Computed values

crystal & symmetry & system & method & remark & result \\
\hline
ordered HfS$_{0.5}$Te$_{1.5}$ & C2/m & - & r2SCAN+D3(BJ) & - & shortest distance from Hf to its first shell of neighbours 2.523 Å \\
HfZr2Rh3 & Immm & -1.5% biaxial strain in the (001) plane & r2SCAN & doubtful & shortest distance from Hf to its first shell of neighbours 2.684 Å; longest distance from Hf to its first shell of neighbours 2.708 Å \\